DFT results

crystal & symmetry & case & theory & deformation potential constant for holes [eV] \\
\hline
tetragonal Bi$_{2}$O$_{2}$Se & #139 & - & strained cells' levels (r2SCAN, without spin-orbit coupling) & 4.4 \\
CaPo & Fm-3m & - & strained cells' levels (r2SCAN, without spin-orbit coupling) & 0.6 \\
orthorhombic CaCd$_{2}$O$_{3}$ & #71 & - & strained cells' levels (r2SCAN, without spin-orbit coupling) & 1.2 \\
NbCoSn & F-43m & - & strained cells' levels (r2SCAN, without spin-orbit coupling) & 1.3 \\
tetragonal AgCd$_{2}$GaTe$_{4}$ & #121 & - & strained cells' levels (r2SCAN, without spin-orbit coupling) & 2.5 \\
SrSn2O3 & P21/c & temperature: 600, bands: hse06, carriers: holes, doping: 19 & strained cells' levels (r2SCAN, without spin-orbit coupling) & 3.4 \\
β-Ca$_{3}$N$_{2}$ & - & - & strained cells' levels (r2SCAN, without spin-orbit coupling) & 3.2 \\
ZnBe2Se3 & Cc & - & strained cells' levels (r2SCAN, without spin-orbit coupling) & 1.9 \\
Cu2BeSnTe4 & I-4 & - & strained cells' levels (r2SCAN, without spin-orbit coupling) & 2.2 \\
tetragonal Ag$_{2}$ZnSnTe$_{4}$ & #82 & - & strained cells' levels (r2SCAN, without spin-orbit coupling) & 3.0 \\
BaSe2S & P21 & temperature: 300, bands: hse06, carriers: holes, doping: 19 & strained cells' levels (r2SCAN, without spin-orbit coupling) & 2.0 \\
monoclinic ordered BeSnAs$_{0.5}$P$_{1.5}$ & #5 & - & strained cells' levels (r2SCAN, without spin-orbit coupling) & 2.5 \\
chalcopyrite BeSnP$_{2}$ & - & temperature: 600, bands: hse06, carriers: holes, doping: 19 & strained cells' levels (r2SCAN, without spin-orbit coupling) & 2.3 \\
trigonal Bi$_{4}$MgTe$_{7}$ & #164 & - & strained cells' levels (r2SCAN, without spin-orbit coupling) & 5.3 \\
tetragonal NaZn$_{2}$InTe$_{4}$ & #121 & - & strained cells' levels (r2SCAN, without spin-orbit coupling) & 1.1 \\
SnHgLi2Te4 & I-42m, No. 121 & - & strained cells' levels (r2SCAN, without spin-orbit coupling) & 1.2 \\
tetragonal Ga$_{2}$TeS$_{2}$ & #109 & - & strained cells' levels (r2SCAN, without spin-orbit coupling) & 0.7 \\
orthorhombic ZrGeTe$_{4}$ & #36 & temperature: 600, bands: hse06, carriers: holes, doping: 19 & strained cells' levels (r2SCAN, without spin-orbit coupling) & 1.6 \\
orthorhombic HgZn$_{2}$Te$_{3}$ & #44 & temperature: 600, bands: hse06, carriers: holes, doping: 19 & strained cells' levels (r2SCAN, without spin-orbit coupling) & 2.5 \\
rock salt ScN & #225 & - & strained cells' levels (r2SCAN, without spin-orbit coupling) & 3.1 \\
karrooite (MgTi$_{2}$O$_{5}$) & - & - & strained cells' levels (r2SCAN, without spin-orbit coupling) & 2.3 \\
tetragonal ZrGe$_{2}$O$_{6}$ & #136 & temperature: 900, bands: hse06, carriers: holes, doping: 19 & strained cells' levels (r2SCAN, without spin-orbit coupling) & 0.7 \\
monoclinic Cu$_{2}$ZnSiTe$_{2}$S$_{2}$ & #5 & - & strained cells' levels (r2SCAN, without spin-orbit coupling) & 1.7 \\
tetragonal Au$_{4}$GeO$_{4}$ & #86 & - & strained cells' levels (r2SCAN, without spin-orbit coupling) & 3.0 \\
trigonal BaCu$_{2}$SnS$_{4}$ & #152 & temperature: 900, bands: hse06, carriers: holes, doping: 19 & strained cells' levels (r2SCAN, without spin-orbit coupling) & 0.8 \\
orthorhombic Cd$_{3}$Te$_{2}$Se & #44 & temperature: 600, bands: hse06, carriers: holes, doping: 19 & strained cells' levels (r2SCAN, without spin-orbit coupling) & 2.0 \\
rhombohedral Zn$_{3}$Al$_{2}$Se$_{6}$ & #146 & - & strained cells' levels (r2SCAN, without spin-orbit coupling) & 1.2 \\
orthorhombic ordered Mg$_{0.25}$Cd$_{0.5}$Zn$_{0.25}$O & #74 & - & strained cells' levels (r2SCAN, without spin-orbit coupling) & 1.7 \\
rhombohedral ordered Cd$_{0.5}$Zn$_{0.5}$Se$_{0.5}$S$_{0.5}$ & #160 & - & strained cells' levels (r2SCAN, without spin-orbit coupling) & 1.9 \\
rhombohedral IrTe$_{6}$I$_{3}$ & #167 & - & strained cells' levels (r2SCAN, without spin-orbit coupling) & 2.0 \\
orthorhombic GaCl$_{2}$ & #52 & - & strained cells' levels (r2SCAN, without spin-orbit coupling) & 4.1 \\
tetragonal ordered ZnGe$_{0.5}$Si$_{0.5}$As$_{2}$ & #82 & - & strained cells' levels (r2SCAN, without spin-orbit coupling) & 1.8 \\